## W3Mo [Cmmm]
HISS results
mean atomic volume: 15.6 Å³/atom

## tetragonal intermetallic HfZnAl2 [I4/mmm, No. 139]
r2SCAN meta-GGA results
heat of formation: -0.25 eV per atom